Computed values

* BaSi in Imma: N12 density of states within about 0.2 eV of the Fermi level 0.370 states/eV per atom, mean Fermi velocity 4.984 10⁵ m/s